* C2H4P4 (space group Cc): r2SCAN+rVV10 (remark: doubtful) average electron effective mass 5.00 m0